First-principles data

1. cubic Li₂PdIn intermetallic (F-43m): r2SCAN meta-GGA ΔEf -0.52 eV per atom
2. LaGeSbO6 (P312): r2SCAN meta-GGA ΔEf -2.36 eV per atom
3. Ta2Nb5Mo4 (C2/m): r2SCAN meta-GGA ΔEf -0.13 eV per atom
4. TiNb5C6 (C2/m): r2SCAN meta-GGA ΔEf -0.71 eV per atom
5. orthorhombic ruthenium iridium oxide (Ru₃IrO₈) (Immm): r2SCAN meta-GGA ΔEf -1.14 eV per atom
6. orthorhombic sodium molybdenum nitride (NaMoN₂) (Pbca): r2SCAN meta-GGA ΔEf -0.47 eV per atom
7. Dy2Pd2Ga (Immm): r2SCAN meta-GGA ΔEf -0.93 eV per atom
8. orthorhombic lithium calcium phosphide (LiCaP) (Pnma): HSE06 hybrid DFT ΔEf -1.14 eV per atom
9. triclinic scandium niobium oxide (Sc₁₁Nb₃O₂₄) (P1): r2SCAN+rVV10 ΔEf -3.67 eV per atom
10. orthorhombic BaSrPtZn intermetallic (Amm2): r2SCAN meta-GGA ΔEf -0.59 eV per atom
11. cubic PtGaSn intermetallic (F-43m): r2SCAN meta-GGA ΔEf -0.54 eV per atom
12. tetragonal ordered MgSn₀.₅Ge₀.₅N₂ (I-42m): r2SCAN meta-GGA ΔEf -0.56 eV per atom